With HSE, we obtain for LaSbAs (P6̄m2, hexagonal) (remark: doubtful) a mean Fermi velocity of 8.340 10⁵ m/s. With LDA+SOC, we obtain for YRhC₂ (Amm2, orthorhombic) (ε = +2% along [010], all other strain components zero) (remark: doubtful) a mean Fermi velocity of 3.490 10⁵ m/s. With rSCAN, we obtain for V₂MoRu (Fm3̄m, cubic) (remark: doubtful) a mean Fermi velocity of 2.855 10⁵ m/s. Calculations on Sc₂PtAg (P4/mmm, tetragonal) with LDA (VWN) yield a mean Fermi velocity of 4.820 10⁵ m/s. Calculations on ZrZnAl₂ (P4/mmm, tetragonal) with HSE (remark: doubtful) yield a mean Fermi velocity of 10.02 10⁵ m/s. Calculations on SrZn₂In (F4̄3m, cubic) (constrained to the SrMg₂In lattice) with LDA (VWN) (remark: doubtful) yield a mean Fermi velocity of 7.291 10⁵ m/s. Calculations on Zr₂CuGe (P4/mmm, tetragonal) (constrained to the Ti₂CuGe lattice) with rSCAN (remark: doubtful) yield a mean Fermi velocity of 3.924 10⁵ m/s. With rSCAN, we obtain for NbGa (Cmcm) (-1.5% biaxial strain in the (010) plane) a mean Fermi velocity of 4.697 10⁵ m/s.